At the r2SCAN+D4 level, In2GaAlO6 (space group No. 8) (remark: doubtful: the cell and its end members may not have kept one structure) shows a ΔE_mix vs. Cm Ga3AlO6 and Cm In3AlO6 of 16.65 meV atom⁻¹.